Calculated properties

Task: estimate the DFT (r2SCAN) result for IrSr₂B₁₀ (space group Pbam).
Answer: mean atoms-in-molecules (AIM) charge on Sr 1.48 e, mean atoms-in-molecules (AIM) charge on Ir -0.49 e and mean atoms-in-molecules (AIM) charge on B -0.25 e

Q: What does DFT (r2SCAN) give for CuCaO₂ (space group Cmmm)?
A: The mean atoms-in-molecules (AIM) charge on Ca is 1.57 e, the mean atoms-in-molecules (AIM) charge on Cu is 1.00 e and the mean atoms-in-molecules (AIM) charge on O is -1.28 e.

Q: What does DFT (r2SCAN) give for Rh₃Y₂Si₅ (space group C2/c)?
A: The mean atoms-in-molecules (AIM) charge on Y is 1.73 e, the mean atoms-in-molecules (AIM) charge on Rh is -1.35 e and the mean atoms-in-molecules (AIM) charge on Si is 0.12 e.

Task: estimate the DFT (r2SCAN) result for Al₂Ca₂BaGe₂ (space group Immm).
Answer: mean atoms-in-molecules (AIM) charge on Ba 1.11 e, mean atoms-in-molecules (AIM) charge on Ca 1.38 e, mean atoms-in-molecules (AIM) charge on Al 0.35 e and mean atoms-in-molecules (AIM) charge on Ge -2.29 e

Q: What does r2SCAN+rVV10 give for Mg₂Tl₃SbTe₆ (space group C2/m)?
A: The mean atoms-in-molecules (AIM) charge on Tl is 0.46 e, the mean atoms-in-molecules (AIM) charge on Mg is 1.62 e, the mean atoms-in-molecules (AIM) charge on Sb is 0.63 e and the mean atoms-in-molecules (AIM) charge on Te is -0.87 e.

Q: What does DFT (r2SCAN) give for Al₆HfSc₅ (space group Immm)?
A: The mean atoms-in-molecules (AIM) charge on Sc is 1.27 e, the mean atoms-in-molecules (AIM) charge on Hf is 0.54 e and the mean atoms-in-molecules (AIM) charge on Al is -1.15 e.

Q: What does r2SCAN+rVV10 give for UCI (space group C2/m)?
A: The mean atoms-in-molecules (AIM) charge on U is 1.83 e, the mean atoms-in-molecules (AIM) charge on C is -1.24 e and the mean atoms-in-molecules (AIM) charge on I is -0.59 e.

Task: estimate the r2SCAN+U result for ZnMn3O6 (space group P21/c).
Answer: mean atoms-in-molecules (AIM) charge on Zn 1.38 e, mean atoms-in-molecules (AIM) charge on Mn 1.90 e and mean atoms-in-molecules (AIM) charge on O -1.18 e

Q: What does DFT (r2SCAN) give for Ga₅Zn₃Y₂ (space group Ibam)?
A: The mean atoms-in-molecules (AIM) charge on Y is 1.65 e, the mean atoms-in-molecules (AIM) charge on Zn is -0.37 e and the mean atoms-in-molecules (AIM) charge on Ga is -0.44 e.

Task: estimate the r2SCAN+U result for Co₂Mn₃TiP₆O₂₄ (space group P1).
Answer: mean atoms-in-molecules (AIM) charge on Co 1.52 e, mean atoms-in-molecules (AIM) charge on Mn 2.04 e, mean atoms-in-molecules (AIM) charge on Ti 2.49 e, mean atoms-in-molecules (AIM) charge on P 3.90 e and mean atoms-in-molecules (AIM) charge on O -1.46 e

Q: What does r2SCAN+rVV10 give for Bi₂Ge₂Te₅ (space group R3m)?
A: The mean atoms-in-molecules (AIM) charge on Bi is 0.74 e, the mean atoms-in-molecules (AIM) charge on Ge is 0.38 e and the mean atoms-in-molecules (AIM) charge on Te is -0.45 e.

Task: estimate the r2SCAN+rVV10 result for HgCdPBr (space group Pmma).
Answer: mean atoms-in-molecules (AIM) charge on Hg 0.28 e, mean atoms-in-molecules (AIM) charge on Cd 0.79 e, mean atoms-in-molecules (AIM) charge on P -0.46 e and mean atoms-in-molecules (AIM) charge on Br -0.61 e

Task: estimate the DFT (r2SCAN) result for Zn₃Pt₄YSr₂ (space group P4̄m2).
Answer: mean atoms-in-molecules (AIM) charge on Sr 1.42 e, mean atoms-in-molecules (AIM) charge on Y 1.65 e, mean atoms-in-molecules (AIM) charge on Pt -1.26 e and mean atoms-in-molecules (AIM) charge on Zn 0.18 e

Q: What does r2SCAN+rVV10 give for SrKSbS₄ (space group P2₁/m)?
A: The mean atoms-in-molecules (AIM) charge on K is 0.85 e, the mean atoms-in-molecules (AIM) charge on Sr is 1.57 e, the mean atoms-in-molecules (AIM) charge on Sb is 1.63 e and the mean atoms-in-molecules (AIM) charge on S is -1.01 e.

Task: estimate the r2SCAN+rVV10 result for HgCs₂H₂Br₆ (space group C2/m).
Answer: mean atoms-in-molecules (AIM) charge on Cs 0.87 e, mean atoms-in-molecules (AIM) charge on Hg 0.73 e, mean atoms-in-molecules (AIM) charge on H 0.21 e and mean atoms-in-molecules (AIM) charge on Br -0.48 e

Q: What does DFT (r2SCAN) give for Ga2SiO4F2 (space group Pnma)?
A: The mean atoms-in-molecules (AIM) charge on Ga is 2.13 e, the mean atoms-in-molecules (AIM) charge on Si is 3.32 e, the mean atoms-in-molecules (AIM) charge on O is -1.51 e and the mean atoms-in-molecules (AIM) charge on F is -0.77 e.